Calculated properties

Kr (P63/mmc) by vdW-DF3-opt1 => volume 42.3 Å³/atom
indium gallium aluminum phosphide (In3GaAl3P7) (R3m) by PET-OMAD-S+D3(BJ) (machine-learned potential) => formation energy -0.31 eV/atom
zirconium platinum sulfide (Zr2PtS6) (P-31m), -1% (0001) biaxial strain by HSE06+D3 => volume 21.9 Å³/atom
intermetallic TaMo6 (R-3m) by EAM (force field) => volume 15.9 Å³/atom
intermetallic In2Cu3 (R-3m) by rVV10 (remark: doubtful: it relaxed to a cell whose proportions differ from the given one's by over 8%) => volume 18.3 Å³/atom
MnIrCoSn (F-43m) by MS0 => density of states within about 0.2 eV of the Fermi level 0.311 states/eV per atom, mean Fermi velocity 5.604 10⁵ m/s, spin polarisation near the Fermi level 63.17 %, largest spin moment on one atom 3.584 μB
intermetallic Pt2Ag3 (R-3m) by LDA (remark: doubtful: it includes the strain energy of another functional's geometry) => formation energy -0.02 eV/atom
C48H20I4 (P-1) by rVV10 => bulk modulus 12 GPa
ordered NaInS1.5Te0.5 (C2) by PBEsol => mean distance from the Na site to its 4 nearest neighbours 2.862 Å
neptunium ruthenium germanide (NpRu2Ge2) (I4/mmm) by SevenNet-l3i5 (machine-learned potential) (remark: without LO-TO splitting) => highest zone-center phonon 259 cm-1
Pd2PtHg2O8 (C2/m) by r2SCAN (remark: doubtful: two programs disagree under PBEsol) => formation energy -0.52 eV/atom
cobalt nickel silicide (CoNi3Si8) (Cmmm), +2.25% (010) biaxial strain by LAK => calculated band gap 0.00 eV